Simulation summary

Q: What does transition-state theory on r²SCAN+rVV10 give for the reaction Si-C + HCl → Si-Cl + H-C of one molecule with one Si-C bond in hydrogenated amorphous silicon carbide (a-SiC:H, 42 at.% H, Si$_{40}$C$_{44}$H$_{60}$ cell) (single Si–C bond (1.88 Å) chosen for a low TS energy, attacked Si with 3 C and 1 Si neighbours, leaving C with 2 H and 2 Si neighbours at angles of 111°, 111° and 112° to the bond) (remark: not checked against measurements; the glass is a bond-switching model; no tunnelling or back reaction)?
A: The base-10 logarithm of the ZPE-inclusive rate prefactor in s⁻¹ at 900 °C is 12.5.